- 4H-silicon carbide, Be dopant on a C site (Be_C), 4H polytype, charge +1, spin 3/2, on the quasi-cubic site of C, about C3v symmetry, nucleus: C with 4 Si at 1.87 to 1.89 Å, 3.17 Å from the atom with the most spin, mean of 3 alike: PBEsol on HSE06 geometries (remark: this charge is never the stable one) isotropic ¹³C hyperfine coupling a 4.12 MHz, axial ¹³C hyperfine coupling b (A∥ = a + 2b) 1.87 MHz, net spin on the atom (in its Voronoi cell) 0.057 electrons
- carbon (Fd-3m, cubic), substitutional Zr dopant (Zr_C), charge -1, spin 1/2, about D2d symmetry, nucleus: C with 4 C at 1.49 to 1.57 Å, 2.58 Å from the atom with the most spin, mean of 4 alike: DFT-HSE06 isotropic ¹³C hyperfine coupling a -2.22 MHz, axial ¹³C hyperfine coupling b (A∥ = a + 2b) 0.61 MHz, net spin on the atom (in its Voronoi cell) 0.008 electrons